DFT results

At the DFT-LDA level, tetragonal ordered Ca2LaAl0.5In0.5O (#139) shows an E_form of -1.5 eV/atom. At the DFT-LDA level, tetragonal Sn4CGe3 (#115) shows a calculated VBM–CBM gap of 0.0 eV. At the DFT-LDA level, orthorhombic BiGaO3 (#26) (remark: doubtful: it includes the strain energy of another functional's geometry) shows an E_form of -1.9 eV/atom. At the r2SCAN meta-GGA level, monoclinic Sr5MgO6 (#12) shows an E_form of -2.9 eV/atom.